| Crystal | Symmetry | Theory | Remark | ΔH_mix relative to SrTiO3 (Pm-3m) and SrZrO3 (Pm-3m) [meV/atom] |
|---|---|---|---|---|
| Sr2ZrTiO6 | P4/mmm | LDA | doubtful: it includes the strain energy of another functional's geometry | 17.57 |